## H interstitial in an W(110)/amorphous Al2O3/W(110) stack, interface #1, 1.1 Å from the electrode's outermost atomic layer, 8.8×10¹³/cm²
r2SCAN meta-GGA results
remark: one site in one model
nearest-neighbour distance of the H atom (H–W): 1.88 angstrom